- CsHf2Zr2N5 in P-3m1: r2SCAN+rVV10 density 8.84 g/cm3, ΔE vs. competing phases 62 meV per atom, cohesive energy (E<sub>coh</sub>) 6.71 eV per atom, DOS(E<sub>F</sub>) 0.18 per eV per atom